Calculated properties

C (Fd-3m), Ti on C's site, charge -1, spin 1/2, about D2d symmetry, nucleus: C with 3 C at 1.49 Å and 1 Ti at 1.85 Å, 1.85 Å from the atom with the most spin, mean of 4 alike by PBEsol on HSE06 geometries => isotropic HFCC for ¹³C -8.91 MHz, dipolar part of the ¹³C hyperfine interaction, (A∥ − A_iso)/2 0.68 MHz, atomic spin population (Voronoi partitioning) 0.017 electrons